We ran r2SCAN on HSE06 geometries on nickel substituting for silicon (Ni_{Si}) in zinc-blende carborundum (3C polytype, charge +1, spin 1/2, about C3v symmetry, nucleus: Ni with 4 C at 1.92 to 1.93 Å, part of the defect and with the most spin) (remark: transition-metal guests' couplings missed their lab check; the orbital term is left out, and may be large) and found that its dipolar hyperfine parameter T for ⁶¹Ni (A_∥ = A_iso + 2T) is -41.3 MHz.

We ran HSE06 (partly with r2SCAN force constants) + T-matrix on Mg on Si's site in beta-Si3N4 (space group P63/m) (neutral, 2 unpaired electrons) (remark: not checked against measurements; leaves out scattering by the defect's spin or reorientation; this method makes the pure crystal's conductivity far too high; the force constants are rough) and found that its lowest phonon resonance frequency (sharp or broad resonance) in the scattering phase shifts is 5.3 THz.

We ran rev-vdW-DF2 on a 2-atom Bi cluster on the bare, p(2×2)-reconstructed Ge(100) surface with buckled dimers (lowest-energy structure found, unreacted with the surface) (remark: the same calculation in r2SCAN+rVV10 missed its lab check; may include a change of the surface itself) and found that its binding energy per atom relative to isolated adatoms (positive = bound) is 0.55 eV and its E_(N−1) + E_1 − E_N (adsorbed clusters and isolated adatom) is 1.11 eV.

We ran r2SCAN molecular dynamics on the recoil ejection of SiI from the surface of Si(111), with one H on each top Si atom, then modified (H replaced by I: 7.8 per nm²) (kick along the outward normal to the group SiI as a whole, which has 3 Si-Si bonds to the surface and whose Si lies 2.45 Å below the highest atom, 1.15 nm² cell at 0 K, one trajectory after a recoil of 29.07 eV, the departing fragment being the kicked atoms with any ligands that hung on them, less any that have broken away) and found that its peak restoring force F_max on the ejecting fragment is 3.99 eV/Å and its upward displacement of the departing fragment at the peak retarding force is 1.05 Å.

We ran harmonic transition-state theory on RPBE//rev-vdW-DF2 on the reaction Si2H6* → SiH3SiH2* + H* on Si-terminated CoSi2(111) precovered with 1.8 PF3 per nm² (1.12 nm² cell) (remark: the barrier may be far too high, as the top wasn't joined to the reactant; any barrier to entering the layer is left out; no saddle, as the path falls straight to the products) and found that its log10 of the probability of reaction per impinging gas molecule at 300 °C, provided the layer does not block it is -9.2.

When the aqueous cleavage of the Si-C bond of Si(OH)2F-CH2SiH3 (a cluster model of SiC or SiCO) by NH2O⁻ (3 further explicit waters, etchant at 1 mol/L, associative path) is calculated with ωB97M-V/SMD//B3LYP-D4 (remark: this method missed its lab check), the G_rel of the product complex (25 °C, reference: infinitely separated reactants) is -105.1 kJ/mol.

We ran r2SCAN+rVV10 on adsorbed Cl2 on bare Cu(100) (coverage 0.99 per nm², reacted: split into 2 × Cl (on Cu), 1 Cl-Cl bond opened) and found that its d_min(Cl_ads-Cu_surf) is 2.44 Å.

When Zr on Al's site next to a vacancy of Al in wurtzite AlN (space group P63mc) (charge -2, atom: Zr with 5 N at 1.93 to 2.48 Å, part of the defect) is calculated with PBEsol ΔSCF on r2SCAN geometries (remark: such values missed their lab check, which had only other elements), the Zr 3d binding energy minus that of zirconium substituting for aluminum in charge state +1 is -1.77 eV.

When the gas-phase dissociative ionization e⁻ + Ir(allyl)(CO)2 → Ir(allyl)(CO) + CO⁺ + 2 e⁻ is calculated with CCSD(T)//ωB97X-D3(BJ) (remark: not checked against measurements), the 0 K thermochemical threshold energy is 16.42 eV.

When Re diffusion along the coincidence interface of Mo(001) with TiN(001) (matched at 8:9 surface cells, rotated by 45°, TiN strained by -0.7% and -0.7%) is calculated with DFT-r2SCAN (remark: this method missed its lab check; an idealized interface), the activation enthalpy of diffusion in the [010] direction, including any defect formation enthalpy is 3.21 eV, the activation enthalpy of diffusion in the [-100] direction, including any defect formation enthalpy is 3.21 eV, the activation energy difference relative to bulk diffusion, along the easiest direction is -1.36 eV and the difference between grain-boundary and bulk activation energies plus segregation energy (lowest-barrier direction) is -2.10 eV.

When bismuth substituting for zinc (Bi_{Zn}) in zincite (zinc monoxide) (charge +2, spin 1/2, about C3v symmetry, nucleus: O with 3 Zn at 2.06 to 2.07 Å and 1 Bi at 2.11 Å, 3.38 Å from the atom with the most spin) is calculated with r2SCAN on HSE06 geometries (remark: in a test radical the isotropic part was over 25% off the all-electron value), the ¹⁷O hyperfine coupling (A_xx + A_yy + A_zz)/3 is -59.4 MHz and the axial component of the ¹⁷O hyperfine tensor, (A∥ − A_iso)/2 is -25.4 MHz.

We ran BEEF-vdW on rescaled rev-vdW-DF2 geometries on Cu substituting for one Ti atom at a depth of 5.1 Å in Si/Ti-terminated Ti5Si3(0001) (remark: the same calculation in rev-vdW-DF2 missed its lab check on pure metals) and found that its substitution energy of Cu for Ti relative to bulk Cu and bulk Ti is 1.87 eV.